Simulation summary

| Compound | System | Functional | Remark | Result |
|---|---|---|---|---|
| amorphous SiO2 with 4.1 OH per nm², carrying the product of O-H* + RuCp2 → O-Ru(C5H5)* + CpH | reaction Ru(C5H5)* + H2 → RuH* + CpH, 1.45 nm² cell, gas at 10 Pa | transition-state theory on rev-vdW-DF2//r2SCAN+rVV10 | not checked against measurements; a lower path may exist; a structure isn't fully relaxed; one patch of a glass that a learned potential made; the precursor's own reaction is doubtful; the product can fall back, so it assumes a further step that takes 1 s; the slab has a lower form | log10 of the net rate per site in s⁻¹ at 150 °C, ignoring competing reactions -14.2; log10 of the net rate per site in s⁻¹ at 250 °C, ignoring competing reactions -13.7; log10 of the net rate per site in s⁻¹ at 350 °C, ignoring competing reactions -13.3; log10 of the net rate per site in s⁻¹ at 450 °C, ignoring competing reactions -13.0 |
| amorphous Si3N4 with 4.3×10¹⁴ cm⁻² NH2 and 4.3×10¹⁴ cm⁻² NH | reaction N-H* + Hf(NMe2)4 → N-Hf(NMe2)3* + HNMe2 (Hf(NMe2)4 = tetrakis(dimethylamido)hafnium) at a full inhibitor layer of trichloro(propyl)silane (bound by Si(nPr)Cl3 + H* → SiC3H7Cl2* + HCl; 2.6 per nm²), 1.16 nm² cell, gas at 10 Pa | transition-state theory on ωB97M-V//r2SCAN+rVV10 | not checked against measurements; an unconfirmed saddle; its edge-sharing tetrahedra may be unusually reactive; one patch of a glass that a learned potential made; the separated products may be too high; the slab has a lower form; with estimated vibrations | log10 of the net rate per site in s⁻¹ at 150 °C, ignoring competing reactions -26.0; log10 of the net rate per site in s⁻¹ at 250 °C, ignoring competing reactions -22.3; log10 of the net rate per site in s⁻¹ at 350 °C, ignoring competing reactions -19.8 |